Computed values

At the vdW-DF-cx level, VPtS<sub>2</sub>Se<sub>2</sub> (No. 164) (-0.8% biaxial strain in the (0001) plane) shows a D(E) averaged from about 0.4 eV below to about 0.4 eV above E<sub>F</sub> of 0.457 states/eV per atom, a spin polarization ratio near the Fermi energy of 63.99 % and a largest atomic spin magnetic moment of 1.230 μB. According to PBE+rVV10L, TaTiN<sub>2</sub> (No. 174) (on the lattice of TaVN2) has a D(E) averaged from about 0.4 eV below to about 0.4 eV above E<sub>F</sub> of 0.349 states/eV per atom. According to PBEsol, W2MoSe9 (Cmmm) has a D(E) averaged from about 0.4 eV below to about 0.4 eV above E<sub>F</sub> of 0.779 states/eV per atom. According to PBEsol, TiSnSe4 (Imma) (-1.5% biaxial strain in the (001) plane) has a D(E) averaged from about 0.4 eV below to about 0.4 eV above E<sub>F</sub> of 0.359 states/eV per atom, an E<sub>strain</sub> of 2.932 meV per atom and a mean in-plane stress (negative in compression) of -1.210 GPa.